First-principles data

1. Sr2NiH5 [No. 107]: AM05 density of states N(E) averaged over approximately EF ± 0.4 eV 0.246 states/eV per atom
2. CaZn11 [No. 141], substitutional Al impurity at the Zn site (Al_{Zn}) (site 3 of 3), 1 in 22: PBEsol substitutional energy 0.2 eV
3. Sr2Bi2O2Te3 [C2/m]: HSE06 theoretical VBM–CBM gap 1.4 eV
4. Sc3InN4(010) surface [No. 59], 11.3 Å film: HSE12 (remark: doubtful: it includes the strain energy of another functional's geometry) surface energy σ 1.2 J/m^2
5. Zr3Pd2Al [P4/mmm]: optB88-vdW (remark: doubtful: it includes the strain energy of another functional's geometry) formation energy per atom -0.6 eV per atom
6. NaCl-type potassium hydride, neutral Cu interstitial defect (Cu_{i}), 32-atom cell: r2SCAN largest displacement of a host atom 0.750 Å
7. Sr2Zn2GeSn [P-6m2], (11-20) surface, 6.7 Å film: r²SCAN+rVV10 theoretical VBM–CBM gap 0.0 eV
8. Ti2MoGe6 [C222], Ta substituting for Ti, 1 in 8: PBEsol substitutional energy 0.7 eV
9. Ru2Rh3Co5 [No. 156], substitutional Fe impurity at the Co site (Fe_{Co}) (site 5 of 5), 20% Fe: PBEsol+DMFT long-time d-shell moment in the paramagnet (maximum over sites) 1.693 μB, largest unscreened (instantaneous) d-shell local moment 2.421 μB
10. Ti3Pt3Ge2Si [Imm2], (100) surface, 8.3 Å film: HSE06 theoretical VBM–CBM gap 0.3 eV
11. MnGeCl4 [No. 12], nanosheet, 1 layer: HSE06 ionisation energy 7.4 eV
12. Mo3PtSe4Te4 [No. 160]: r2SCAN mean atomic volume 24 Å³/atom
13. Pb3CdS4(100) surface [No. 44], 6.1 Å film: r2SCAN ionisation energy 4.9 eV
14. Li2TiF6 [P-31m]: HSE06 theoretical VBM–CBM gap 6.9 eV
15. In5Ga3Se4S4 [No. 1], substitutional I impurity at the Se site (I_{Se}) (site 2 of 4), 1 in 8: r²SCAN+D3(BJ) (remark: doubtful: it includes the strain energy of another functional's geometry) substitutional energy 1.5 eV
16. Pb7S4Se3 [No. 1], substitutional I impurity at the Se site (I_{Se}) (site 2 of 3), 1 in 6: r2SCAN (remark: doubtful: it includes the strain energy of another functional's geometry) substitutional energy 1.3 eV